With r²SCAN+rVV10, we obtain for a (001)-oriented surface of orthorhombic cesium tetrachloroaluminate (CsAlCl4) [Pnma, #62] (Cl-terminated, with Cl and CsCl2 beneath) an offset of occupied surface levels above the VB edge of 0.17 eV and a mean of the two principal surface stresses (tension positive) of 0.1 N/m.

Calculations on a (10-1)-oriented surface of monoclinic tristrontium tungstate (Sr3WO6) [P2_1/c, #14] (O-terminated, with O, O and Sr beneath) with r2SCAN yield an offset of occupied surface levels above the VB edge of 0.93 eV and a mean of the two principal surface stresses (tension positive) of 1.8 N/m.

Calculations on a (100)-oriented surface of orthorhombic ZnFeF4 [Cmmm, #65] (F-terminated, with ZnFeF2 beneath) with r²SCAN+U yield an offset of occupied surface levels above the VB edge of 0.76 eV, a surface LUMO depth below the bulk conduction band minimum of 0.14 eV and a mean of the two principal surface stresses (tension positive) of 0.6 N/m.

Calculations on a (111)-oriented surface of triclinic Ba2UO2(PO4)2 [P-1, #2] (terminated by 2 O, with 4 O beneath) with r2SCAN yield an offset of occupied surface levels above the VB edge of 0.64 eV and a mean of the two principal surface stresses (tension positive) of 0.4 N/m.

Calculations on a (10-2)-oriented surface of δ′-strontium metasilicate (terminated by O (out of SrO), with Sr (out of SrO) and Si beneath) with r2SCAN yield an offset of occupied surface levels above the VB edge of 0.18 eV, a surface LUMO depth below the bulk conduction band minimum of 0.89 eV and a mean of the two principal surface stresses (tension positive) of 1.0 N/m.

With r2SCAN, we obtain for a (100)-oriented surface of monoclinic Ba3Al10GeO20 [C2/m, #12] (terminated by 2 O, with Ba beneath) an offset of occupied surface levels above the VB edge of 0.37 eV, a surface LUMO depth below the bulk conduction band minimum of 1.36 eV and a mean of the two principal surface stresses (tension positive) of 3.4 N/m.

Calculations on a (10-13)-oriented surface of trigonal titanium dibromide (TiBr2) [P-3m1, #164] (Br-terminated, with Br, Ti and Br beneath) with r²SCAN+U+rVV10 yield an offset of occupied surface levels above the VB edge of 0.16 eV and a mean of the two principal surface stresses (tension positive) of 0.2 N/m.

With r2SCAN, we obtain for a (100)-oriented surface of rock-salt strontium oxide [Fm-3m, #225] (SrO-terminated, with SrO beneath) an offset of occupied surface levels above the VB edge of 0.19 eV, a surface LUMO depth below the bulk conduction band minimum of 0.63 eV and a mean of the two principal surface stresses (tension positive) of 1.7 N/m.

Calculations on a (101)-oriented surface of tetragonal SrAgSeF [P4/nmm, #129] (Se-terminated, with AgF beneath) with r2SCAN yield an offset of occupied surface levels above the VB edge of 0.86 eV and a mean of the two principal surface stresses (tension positive) of 0.1 N/m.

With r2SCAN, we obtain for a (010)-oriented surface of rossite CaV2O6·4H2O (H-terminated, with O (out of OH), H (out of OH), H and O beneath) an offset of occupied surface levels above the VB edge of 0.15 eV and a mean of the two principal surface stresses (tension positive) of 0.7 N/m.

With r2SCAN, we obtain for a (110)-oriented surface of rutile zinc fluoride (F-terminated, with Zn2F2 beneath) an offset of occupied surface levels above the VB edge of 0.59 eV and a mean of the two principal surface stresses (tension positive) of 0.6 N/m.

Calculations on the (101) surface of Al8O5(BO4)(BO3)3 [C2/m] (ending in 2 O over O, half a plane of Al2O2B4, Al and 2 O) with r2SCAN yield an offset of occupied surface levels above the VB edge of 1.52 eV, a surface LUMO depth below the bulk conduction band minimum of 0.71 eV and a mean of the two principal surface stresses (tension positive) of 0.6 N/m.

Calculations on the (10-14) surface of MnHfO3 [R-3] (ending in O over 2 O) with r²SCAN+U yield an offset of occupied surface levels above the VB edge of 0.19 eV, a surface LUMO depth below the bulk conduction band minimum of 0.47 eV and a mean of the two principal surface stresses (tension positive) of 1.9 N/m.

With r2SCAN, we obtain for a (110)-oriented surface of tetragonal europium arsenate (EuAsO4) [I4_1/amd, #141] (terminated by 2 O, with EuAs beneath) an offset of occupied surface levels above the VB edge of 0.21 eV and a mean of the two principal surface stresses (tension positive) of 1.1 N/m.

Calculations on a (01-12)-oriented surface of rhombohedral Ca2Hf7O16 [R-3, #148] (O-terminated, with O and Hf beneath) with r2SCAN yield an offset of occupied surface levels above the VB edge of 0.43 eV, a surface LUMO depth below the bulk conduction band minimum of 0.49 eV and a mean of the two principal surface stresses (tension positive) of 0.6 N/m.

Calculations on a (001)-oriented surface of orthorhombic Ho2ZnS4 [Pnma, #62] (Zn-terminated, with a half-occupied layer of S, S and 4 Ho beneath) with r2SCAN (remark: 4f levels left out) yield an offset of occupied surface levels above the VB edge of 0.19 eV and a mean of the two principal surface stresses (tension positive) of -0.2 N/m.

With r2SCAN, we obtain for a (10-1)-oriented surface of double perovskite Sr2CaTeO6 (O-terminated, with O beneath) an offset of occupied surface levels above the VB edge of 0.54 eV, a surface LUMO depth below the bulk conduction band minimum of 0.71 eV and a mean of the two principal surface stresses (tension positive) of 0.3 N/m.

With r2SCAN, we obtain for a (100)-oriented surface of orthorhombic ordered Cd0.5Zn0.5O [Pna2_1, #33] (CdZnO-terminated, with O beneath) an offset of occupied surface levels above the VB edge of 0.21 eV and a mean of the two principal surface stresses (tension positive) of -1.1 N/m.

Calculations on a (111)-oriented surface of elpasolite cesium sodium yttrium chloride (terminated by a half-occupied layer of Na, with CsCl3 beneath) with r²SCAN+rVV10 yield an offset of occupied surface levels above the VB edge of 0.17 eV and a mean of the two principal surface stresses (tension positive) of 0.0 N/m.

With r2SCAN, we obtain for the (121) surface of MgAlBO4 [Pnma] (ending in O (out of Mg2BO3) over half a plane of O, 3 O, Mg2BO2 (out of Mg2BO3) and Al4B2O2) an offset of occupied surface levels above the VB edge of 1.60 eV, a surface LUMO depth below the bulk conduction band minimum of 1.13 eV and a mean of the two principal surface stresses (tension positive) of 0.0 N/m.

With r2SCAN, we obtain for a (010)-oriented surface of triclinic barium zinc pyrophosphate (BaZnP2O7) [P-1, #2] (ZnO2-terminated, with O beneath) an offset of occupied surface levels above the VB edge of 0.36 eV and a mean of the two principal surface stresses (tension positive) of 0.4 N/m.

Calculations on a (010)-oriented surface of monoclinic titanium niobium oxide (TiNb2O7) [Cm, #8] (TiNb2O7-terminated, with TiNb2O7 beneath) with r2SCAN yield an offset of occupied surface levels above the VB edge of 1.41 eV and a mean of the two principal surface stresses (tension positive) of 2.4 N/m.

With r2SCAN, we obtain for a (10-11)-oriented surface of rhombohedral Al2(CN2)3 [R-3c, #167] (N-terminated, with CN beneath) an offset of occupied surface levels above the VB edge of 1.00 eV and a mean of the two principal surface stresses (tension positive) of 0.8 N/m.

Calculations on a (110)-oriented surface of monoclinic BiCrO4F [C2/m, #12] (terminated by a half-occupied layer of O, with a half-occupied layer of O and Cr beneath) with r2SCAN yield an offset of occupied surface levels above the VB edge of 0.46 eV and a mean of the two principal surface stresses (tension positive) of 1.0 N/m.